DFT results

F-terminated monoclinic HfO2(001) (7.6 bridging F/nm²), F atom (in C5HF6O2; bonded to C; F-C 1.32 Å; one of 2 alike) of reacted hexafluoroacetylacetone (enol) (split into C5HF6O2 (on Hf) and H (on O)), coverage 0.95 per nm² by r²SCAN+rVV10 (remark: one of several forms of this termination; the surface is metastable, as it has a lower form; other products may be lower) → height above the topmost non-hydrogen atom of the adsorbate-free surface 2.2 angstrom
β-Si3N4(0001) surface with 6.0 NH2 and 6.0 NH groups per nm², O atom (in a molecule with no bond to the surface; bonded to C and Hf; O-C 1.43 Å, O-Hf 1.94 Å; one of 3 alike) of intact adsorbed Hf(OtBu)4, coverage 0.67 per nm² by r²SCAN+rVV10 → height above the topmost non-hydrogen atom of the adsorbate-free surface 3.2 angstrom